Task: estimate the HSE result for rhombohedral Hf₈C₄N (R3̄m, no. 166).
Answer: ΔHf -1.0 eV atom⁻¹

Q: What does LDA give for rhombohedral Zr₂TaSe₆ (R3̄, no. 148) (remark: doubtful: it includes the strain energy of another functional's geometry)?
A: The ΔHf is -1.1 eV atom⁻¹.